Within HSE06 hybrid DFT, Cl substituting for C (site 4 of 8) in Hf5Ti3C8 (space group Cm) (1 in 24) is found to have an electronic density of states near the Fermi level (within about 0.4 eV) of 0.128 states/eV per atom. Within r2SCAN meta-GGA, a (11-20)-oriented film of Mg2InN (approximately 8 Å thick, indexed in the ordered unit cell, with Al on the outermost In sites) is found to have a WF of 3.90 eV.